Calculated properties

With r2SCAN meta-GGA, we obtain for lithium potassium molybdate (KLiMoO<sub>4</sub>) (No. 9) a r2SCAN band gap without spin-orbit coupling of 5.04 eV. With r2SCAN meta-GGA, we obtain for BiTiNbO<sub>6</sub> (No. 163) a r2SCAN band gap without spin-orbit coupling of 2.02 eV.